{"formula": "monoclinic BaHgPb", "sg": "C2/m, monoclinic", "case": "(001) plane strained biaxially by +1.5%", "xc": "r²SCAN", "cell parameter a [angstrom]": 12.40, "length of lattice vector b [angstrom]": 5.408, "lattice parameter c [angstrom]": 8.606, "crystal density [g/cm^3]": 8.830, "average nearest-neighbour interatomic distance [angstrom]": 3.215, "shortest Pb nearest-neighbour distance [angstrom]": 3.104}